Calculated properties

* Al3Ge (Fm-3m): LDA (remark: doubtful: the k-mesh, or the interpolation on it, may be too coarse) density of states within about 0.2 eV of the Fermi energy 0.377 states/eV per atom, ⟨vF⟩ 12.53 10⁵ m/s
* AuCuPdTi (#119): LDA density of states within about 0.2 eV of the Fermi energy 0.964 states/eV per atom, ⟨vF⟩ 1.873 10⁵ m/s, spin polarization near the Fermi level 10.21 %, maximum spin magnetic moment on a single atom 0.173 Bohr magnetons